Hf3ZrTaS10 (P3m1), V_S^{×} center (site 4 of 10), calculated in a cell of 45 atoms; rVV10; electronic density of states near the Fermi level (within about 0.4 eV): 0.222 states/eV per atom
Ta5VCN5 (P3m1), v_Ta^{×} center (site 2 of 5), calculated in a cell of 48 atoms; r2SCAN meta-GGA; electronic density of states near the Fermi level (within about 0.4 eV): 0.269 states/eV per atom
PtInGa (F-43m); LAK (remark: doubtful); electronic density of states near the Fermi level (within about 0.4 eV): 0.319 states/eV per atom
FePdNi6 (P-6m2), Pt_Ni center (site 1 of 2), 1/18 substitution; r2SCAN+rVV10; electronic density of states near the Fermi level (within about 0.4 eV): 1.010 states/eV per atom; DOS spin polarization near E_F: -70.18 %; net spin magnetisation per cell: 23.29 μ_B; max. atomic spin moment m_s: 3.269 μ_B
η2-AlCu (C2/m); v2-sregTM (remark: doubtful); electronic density of states near the Fermi level (within about 0.4 eV): 0.196 states/eV per atom
Ca2MnNi3As4 (C222), Zr substituting for Ca, 1 in 6; r2SCAN meta-GGA; electronic density of states near the Fermi level (within about 0.4 eV): 0.378 states/eV per atom; DOS spin polarization near E_F: 3.75 %; net spin magnetisation per cell: 11.7 μ_B; max. atomic spin moment m_s: 3.891 μ_B
Hf3AlN (Cmcm), Co_Al center, 1/6 substitution; DFT (PBEsol); electronic density of states near the Fermi level (within about 0.4 eV): 0.568 states/eV per atom
Mo3Co5 (Cmmm); r2SCAN meta-GGA; electronic density of states near the Fermi level (within about 0.4 eV): 0.967 states/eV per atom; Hill shear modulus: 123.2 GPa; Young's modulus (Voigt–Reuss–Hill average): 322.2 GPa; Poisson's ratio from the Hill-averaged bulk and shear moduli: 0.307; polycrystalline longitudinal sound velocity: 6.633 km s⁻¹; aggregate shear-wave velocity V_S: 3.497 km s⁻¹